First-principles data

formula & symmetry & method & remark & ratio of bulk to shear moduli (K/G) & speed of sound (longitudinal) [km s⁻¹] & speed of sound (transverse waves) [km s⁻¹] & v$_m$ [km s⁻¹] & Debye temperature T$_D$ [K] & amorphous limit of the lattice thermal conductivity [W m-1 K-1] \\
\hline
CoNi2 & P21/m & r2SCAN & metallic, and in good metals electrons carry most of the heat & 2.43 & 6.11 & 3.15 & 3.52 & 478 & 1.4 \\
Rh$_4$CuAl$_3$ & Pmmm & r2SCAN & metallic, and in good metals electrons carry most of the heat & 2.10 & 6.29 & 3.39 & 3.79 & 479 & 1.3 \\